Computed values

crystal	case	functional	remark	result
Si–Si bond cleavage in the silicon cluster model Si(SiH3)F2-SiH3 by HF2⁻ in the presence of NH4⁺ in aqueous solution	3 further explicit waters, etchant at 1 mol/L, its parts already together, associative path	PBE0-D3(BJ)/SMD//B3LYP-D4	this method missed its lab check; no saddle was found, so a constrained structure stands in for it	free energy of the second transition state (Si–Si bond breaking) with respect to the isolated reactants at 25 °C 70.8 kJ/mol; relative Gibbs energy of TS3 at 25 °C (Si-F bond formation and H transfer, separated reactants = 0) 70.1 kJ/mol
reaction of the GeO2 model cluster Ge(OH)3-OGe(OH)3 with two molecules of HF in water that breaks the Ge–O bond	3 further explicit waters, etchant at 1 mol/L, its parts already together, associative path	r2SCAN-D4/SMD//B3LYP-D4	this method missed its lab check; in ωB97M-V/SMD it lies below a neighboring minimum, so is no barrier from that side	ΔG‡(TS2, H transfer) measured from the separated reactants at 25 °C 2.9 kJ/mol